First-principles data

vacuum-separated Hf0.5Zr0.5O2 (001) slab containing 6 cation planes and constructed from the non-centrosymmetric orthorhombic structure (space group Pca2_1), polar axis c, Hf and Zr in alternate planes, 1×2 cell, with 2 × (OH⁻ added on the positive face and H⁺ added on the negative face), doped with 2 Ga for Hf and 1 O vacancy per 53 Å² cell, dopants in the outermost cation layer at the polarization's positive face | LDA on r2SCAN+rVV10 geometries (remark: not checked against measurements) | solution energy (taking up β-Ga2O3 and giving off monoclinic HfO2) 0.177 eV per Ga